Simulation summary

When trigonal CrSCl (space group No. 162) is calculated with r2SCAN+rVV10, the atomic volume is 18.8 Å³/atom.